| compound | system | method | remark | log10 r (r in s⁻¹ per free site), from the gas phase at 1 Torr and 400 °C | log10 r (r in s⁻¹ per free site), from the gas phase at 1 Torr and 600 °C | log10 r (r in s⁻¹ per free site), from the gas phase at 1 Torr and 800 °C | log10 r (r in s⁻¹ per free site), from the gas phase at 1 Torr and 1000 °C | log₁₀ of the first-order rate constant for reaction from the adsorbed state, in s⁻¹, at 400 °C | log₁₀ of the first-order rate constant for reaction from the adsorbed state, in s⁻¹, at 600 °C |
|---|---|---|---|---|---|---|---|---|---|
| otherwise H-covered Si(001)-2×1 with unrebonded SB steps | reaction SiCl4(g) → SiCl3* + Cl* (dissociative adsorption) at two neighbouring atoms of a step's edge (bare Si and bare Si), 4.73 nm² cell | transition-state theory on rev-vdW-DF2//r2SCAN+rVV10 | r2SCAN+rVV10 missed its lab check on barriers; a spin crossing wasn't calculated | -0.7 | 0.0 | 0.4 | 0.8 | 7.6 | 8.7 |